Calculated properties

Rb4CdPu3O12 (space group Im-3m) | r²SCAN+U | atomic volume 16 Å3/atom
BaZn3Ge2 (space group #12) | DFT (r2SCAN) | atomic volume 21 Å3/atom
LaAu11Ga (space group C2/m) | DFT (r2SCAN) | atomic volume 19 Å3/atom
Zn3In5 (space group #2) | DFT (r2SCAN) | atomic volume 23 Å3/atom